Crystal & Space group & Method & Photon energy at which the direct absorption coefficient reaches 1 μm⁻¹ [eV] & Theoretical absorption onset relative to the band gap [eV] & Photon energy at which the direct absorption coefficient reaches 10 μm⁻¹ [eV] & Direct-transition absorption coefficient α(589 nm) [per μm] & Theoretical maximum power conversion efficiency of a 0.5 μm thick solar cell from direct absorption [%] \\
\hline
tetragonal ZnF₂ & P4₂/nmc & r²SCAN shifted to the HSE06 gap & 6.60 & 0.28 & 7.27 & 0.00 & 0.0 \\
C27H29NO6S & P1 & r²SCAN+rVV10 shifted to the HSE06 gap & 4.42 & 0.02 & 5.61 & 0.00 & 0.0 \\
orthorhombic C₂H₅Li₂NO₆S & Pna2₁ & r²SCAN+rVV10 shifted to the HSE06 gap & 7.43 & 0.11 & 7.74 & 0.00 & 0.0 \\
orthorhombic Cs₂RbAgCl₄ & Cmcm & r²SCAN+rVV10 shifted to the HSE06 gap & 4.67 & 0.10 & 5.22 & 0.00 & 0.0 \\
triclinic C₁₂H₈CoN₈ & P1̄ & r²SCAN+rVV10 shifted to the HSE06 gap & 2.87 & 0.05 & 4.25 & 0.00 & 5.4 \\
orthorhombic LuBi₃O₄Cl₄ & Amm2 & r²SCAN shifted to the HSE06 gap with spin–orbit coupling & 3.83 & 0.44 & 4.37 & 0.00 & 0.3 \\
monoclinic LiAcUO₅ & C2/c & r²SCAN shifted to the HSE06 gap & 4.26 & 0.48 & 4.90 & 0.00 & 0.0 \\
orthorhombic MgFeInO₄ & Imma & r²SCAN+U shifted to the HSE06 gap & 4.28 & 0.15 & 4.48 & 0.00 & 0.0 \\